optB88-vdW//r2SCAN+rVV10 predicts that dicarbonyl(cyclopentadienyl)(ethyl)ruthenium adsorbed on a full inhibitor layer of acetic acid (bound by AcOH → C2H3O2* + ½ H2; 7.6 per nm²), less one molecule per cell, on clean Ru(0001) surface (1.57 nm² cell) (remark: not checked against measurements) has a non-dissociative adsorption energy (negative if bound) of -0.64 eV.